When a neutral scandium monovacancy (next to 3 Ga and 4 Si) in Ga3Sc4Si in Pmm2 (32-atom supercell, referenced to the pure elements) is calculated with PET-OMat-S (machine-learned potential), the defect formation energy is 3.2 eV.

When Ni7IrGeSi7 in Pm is calculated with MACE-MPA-0 (machine-learned potential), the bulk modulus is 162 GPa.

When the (10-10) surface of PdNi5 in P-62m (15.1 Å film) is calculated with HSE12s, the net moment is 0.8 μB/atom.

We ran optPBE-vdW on a neutral cadmium monovacancy (site 3 of 4) in Cd4Mg2SeTe5 in Pmm2 (24-atom supercell, referenced to the pure elements) (remark: doubtful: it includes the strain energy of another functional's geometry) and found that its defect formation energy is 2.7 eV.

When Cu3O in P-31m is calculated with BEEF-vdW, the energy of formation is -0.2 eV/atom.

We ran WC on a gold-for-silver substitution in ZnCuAgGeTe4 in I-4 (site fraction 1/4) (remark: doubtful: it includes the strain energy of another functional's geometry) and found that its substitution energy is 0.3 eV.

When a barium-for-calcium substitution in InCaSrN in Cmcm (site fraction 1/8) is calculated with HSE06 hybrid DFT, the substitution energy is 1.0 eV.

We ran HSE06 hybrid DFT on a neutral platinum-on-vanadium antisite defect in Pt3V2 in I4/mmm (simulation box of 25 atoms) and found that its density of states within about 0.4 eV of the Fermi level is 0.605 states/eV per atom.

We ran PET-OMat-S (machine-learned potential) on a (11-20) slab of AlTi4SiC2 in P-6m2 (7.6-Å-thick slab) and found that its surface energy is 2.3 J/m2.

When Ni6Au5PdCo2 in C2 is calculated with DFT (PBEsol), the energy of formation is 0.1 eV/atom.

When the (101) surface of ScV2Ga4 in I4/mmm (4.0 Å film) is calculated with r2SCAN meta-GGA, the surface energy is 1.6 J/m2.

We ran HSE06 hybrid DFT on the (100) surface of Nb2W6Mo3 in C2/m (14.2 Å film) and found that its density of states within about 0.2 eV of the Fermi level is 0.437 states/eV per atom.